Task: estimate the LAK result for Fe2MnCoPd2Ni2 [Pmmm] ((1+1) SL) (remark: doubtful: it includes the strain energy of another functional's geometry).
Answer: ΔEf -0.01 eV atom⁻¹

Task: estimate the r2SCAN+rVV10 result for MnCdAsI [P3m1].
Answer: density of states N(E) averaged over approximately EF ± 0.4 eV 0.280 states/eV per atom, spin polarization P close to the Fermi level 1.77 % and largest local spin magnetic moment μ_spin 4.319 μB

Task: estimate the PET-MAD-S 1.6 (machine-learned potential) result for AlGaNP [Pc] ((2+2) SL).
Answer: ΔEf -0.56 eV atom⁻¹

Q: What does GGA-PBEsol give for PdRh [P-3m1] (3 + 3 superlattice)?
A: The bulk resistivity × MFP, c direction is 7.345 10⁻¹⁶ Ω m².